Simulation summary

With r²SCAN+rVV10//rev-vdW-DF2, we obtain for the reaction Rh(EtCp)(chd)* → Rh(cyclo[CH2CHCHCHCHCH])(EtCp)* + H* on Rh(111) precovered with 7.6 O per nm² (1.57 nm² cell, chd: 1,3-cyclohexadiene) (remark: the same calculation in rev-vdW-DF2 missed its lab check on clean surfaces' barriers; the layer has a lower arrangement that the search missed; counts from the reactant's rearranged layer; the top may be too high, as its layer is in a higher form than the reactant's; the search may have missed a lower arrangement of the layer; the slab's lower magnetic state isn't used; it binds differently on the clean surface) a change in apparent activation energy relative to the clean surface, both measured from the gas phase of -0.15 eV. With rev-vdW-DF2, we obtain for the reaction Ru(C2H5)Cp(CO)2* → Ru(C2H5)Cp(CO)* + CO* on Ru(10-15) precovered with 4.1 C2H5 per nm² (1.69 nm² cell) (remark: this method missed its lab check on clean surfaces' barriers; it binds differently on the clean surface) a change in apparent activation energy relative to the clean surface, both measured from the gas phase of 1.41 eV. With rev-vdW-DF2, we obtain for the reaction Mo((CH3)3CN)2Cl2* → Mo((CH3)3CN)2Cl* + Cl* on Mo(110) precovered with 14.3 Zn per nm² (1.75 nm² cell) (remark: this method missed its lab check on clean surfaces' barriers; the clean surface's value is doubtful) a change in apparent activation energy relative to the clean surface, both measured from the gas phase of 4.04 eV.